GGA-PBEsol gives ordered InAs₀.₅Sb₀.₅ (P4̄m2, No. 115) (+2% equibiaxial strain in (001)) a lattice strain perpendicular to the (001) planes of -2.376 %.
PET-OMat-S (machine-learned potential) gives Ag3CuCo2Sn2 (P-4m2) (remark: without LO-TO splitting) a highest optical phonon frequency at Γ of 190 cm⁻¹.